Computed values

## Ag2Sc2TiS6 (P-31m)
DFT (r2SCAN) results
enthalpy of formation: -1.44 eV per atom

## orthorhombic S4 Sn1 Zr1 (Pmn2<sub>1</sub>)
r2SCAN+rVV10 results
B<sub>0</sub>: 35 GPa

## orthorhombic In1 P1 Rh2 (Pmmn)
DFT (r2SCAN) results
volume-specific absorption cross-section σ<sub>abs</sub>/V of a small sphere in H₂O (400–700 nm): 15 μm²/μm³
volume-specific absorption cross-section σ<sub>abs</sub>/V of a small sphere in H₂O (700–1350 nm): 5.9 μm²/μm³

## hexagonal Au1 Sn1 Ti1 (P6<sub>3</sub>mc)
DFT (r2SCAN) results
magnetization M: 0.00 μ_B/atom

## monoclinic Ca2 O5 Pu1 (C2/c)
r2SCAN shifted to the HSE06 gap results
long-wavelength index of refraction: 1.97
high-frequency dielectric constant ε<sub>∞</sub>: 3.89
real refractive index (589 nm): 2.03
birefringence Δn at long wavelengths: 0.130
Δn at 589 nm: 0.131
reciprocal dispersive power: 23

## rhombohedral Cu2 Mg3 (R-3)
DFT (r2SCAN) results
shortest Cu–Cu bond length: 2.47 Å
d<sub>NN</sub>(Mg–Cu): 2.59 Å

## HfZrRu2 (Fm-3m)
DFT (r2SCAN) results
density of states at the Fermi energy: 0.19 per eV per atom

## FePd4Cu4 (I4/mmm)
DFT (r2SCAN) results
magnetization M: 0.47 μ_B/atom